Computed values

- EtSH adsorbed on hydroxylated bixbyite Y2O3(111), with 3.1 bridging OH per nm², molecular adsorption, coverage 0.52 nm⁻²: r2SCAN+rVV10 (remark: at best metastable, as a reacted form is lower in r2SCAN+rVV10) shortest interfacial S-Y bond, adsorbate S to substrate Y 2.95 Å, shortest hydrogen bond donated by the adsorbate's S-H group, H···O distance 1.75 Å, largest S-H bond length change upon adsorption 0.056 Å